First-principles data

near-interface hydrogen interstitial in a-HfO$_{2}$/ML-WS$_{2}$, 6.0 Å from interface 1 in a-HfO$_{2}$, bonded to 1 O for q = +1 and to 2 Hf for q = -1 by HISS (remark: one site in one model; shallow levels aren't counted; its depth differs with its charge) -> lowest-energy charge state throughout the monolayer WS$_{2}$ gap 1 e